Calculations on the (100) surface of MgPtIn [I4mm] (15.6 Å film) with PBEsol yield an electronic DOS in a window of about ±0.2 eV centered on the Fermi energy of 0.274 states/eV per atom.